Q: What does r2SCAN give for Zn<sub>2</sub>BaGe<sub>2</sub>O<sub>7</sub> [Cmcm, #63]?
A: The density ρ is 4.790 g cm⁻³, the ⟨d<sub>NN</sub>⟩ is 1.858 Å, the unit-cell parameter a is 13.27 Å, the lattice parameter b is 8.201 Å, the unit-cell edge length c is 6.695 Å and the mean nearest-neighbour (NN) distance of germanium for a coordination number of 4 is 1.762 Å.

Q: What does HSE06 give for Mg5S3TeSe [Imm2]?
A: The density ρ is 3.557 g cm⁻³, the ⟨d<sub>NN</sub>⟩ is 2.619 Å, the unit-cell parameter a is 3.802 Å, the lattice parameter b is 5.437 Å, the unit-cell edge length c is 19.16 Å and the mean nearest-neighbour (NN) distance of selenium for a coordination number of 6 is 2.755 Å.

Task: estimate the PBEsol result for Co<sub>10</sub>Fe<sub>3</sub>Mn [Pm, #6] (remark: doubtful).
Answer: density ρ 9.307 g cm⁻³, ⟨d<sub>NN</sub>⟩ 2.428 Å, unit-cell parameter a 4.241 Å, lattice parameter b 2.443 Å, unit-cell edge length c 14.05 Å and conventional-cell β 95.78 deg

Q: What does PBEsol give for MnFeCo4Pd2Ni8 [Fmmm]?
A: The density ρ is 9.607 g cm⁻³, the ⟨d<sub>NN</sub>⟩ is 2.462 Å, the unit-cell parameter a is 7.042 Å, the lattice parameter b is 7.167 Å, the unit-cell edge length c is 14.10 Å and the mean nearest-neighbour (NN) distance of iron for a coordination number of 12 is 2.474 Å.

Task: estimate the r2SCAN result for Ni<sub>6</sub>Pt<sub>4</sub>CoFe [Immm, #71].
Answer: density ρ 13.83 g cm⁻³, ⟨d<sub>NN</sub>⟩ 2.546 Å, unit-cell parameter a 3.720 Å, lattice parameter b 7.295 Å, unit-cell edge length c 11.04 Å and mean nearest-neighbour (NN) distance of platinum for a coordination number of 12 2.619 Å

Q: What does HSE06 give for Ag<sub>2</sub>SiS<sub>3</sub> [Cmc2<sub>1</sub>, #36]?
A: The density ρ is 4.357 g cm⁻³, the ⟨d<sub>NN</sub>⟩ is 2.246 Å, the unit-cell parameter a is 11.74 Å, the lattice parameter b is 7.026 Å, the unit-cell edge length c is 6.283 Å and the mean nearest-neighbour (NN) distance of silicon for a coordination number of 4 is 2.146 Å.
Experiment gives Ag2SiS3 (monoclinic, P21/c) a density of 4.3988 g/cm³ (calculated from X-ray cell).

Task: estimate the r2SCAN result for V<sub>2</sub>Ti<sub>2</sub>SiC<sub>2</sub> [C2/m, #12].
Answer: density ρ 4.467 g cm⁻³, ⟨d<sub>NN</sub>⟩ 2.095 Å, unit-cell parameter a 12.22 Å, lattice parameter b 2.977 Å, unit-cell edge length c 5.278 Å and conventional-cell β 104.8 deg

Q: What does r2SCAN give for ordered TiAuAl<sub>0.5</sub>In<sub>0.5</sub> [Amm2, #38]?
A: The density ρ is 10.06 g cm⁻³, the ⟨d<sub>NN</sub>⟩ is 2.682 Å, the mean nearest-neighbour (NN) distance of aluminum for a coordination number of 11 is 2.868 Å and the mean nearest-neighbour (NN) distance of indium for a coordination number of 11 is 2.897 Å.